Simulation summary

Task: estimate the HSE result for monoclinic Ba2HgO3 [C2/c].
Answer: average bond length from Hg to its 4 closest atoms 2.251 Å

Task: estimate the r²SCAN result for Hg5S2Se3 [Cm].
Answer: average bond length from Hg to its 4 closest atoms 2.638 Å